Simulation summary

With transition-state theory on ωB97M-V//r²SCAN+rVV10, we obtain for Mo(CO)6 adsorbed on a full inhibitor layer of 1,2,4-triazole (bound by triazole + OH* → C2H2N3* + H2O; 3.4 per nm²), less one molecule per cell, on amorphous SiO2 surface bearing 4.1 OH groups per nm² (10 Pa gas pressure, 1.45 nm² cell) (remark: not checked against measurements; one patch of a glass that a learned potential made; the slab has a lower form; with estimated vibrations) a log10(θ) at adsorption-desorption equilibrium for the intact molecule, 250 °C, reactions ignored of -6.2.